Simulation summary

[WC] trigonal Al5Cu (P-3m1): density of states within about 0.2 eV of the Fermi level = 0.412 states/eV per atom
[DFT (r2SCAN)] cubic Al2NiRh (Fm-3m): density of states within about 0.2 eV of the Fermi level = 0.597 states/eV per atom, mean Fermi velocity = 4.979 10⁵ m/s, Drude plasma energy (mean over directions) = 6.546 eV, resistivity times mean free path, ρλ (mean over directions) = 7.468 10⁻¹⁶ Ω m², energy relative to the P4/mmm structure = 35.13 meV/atom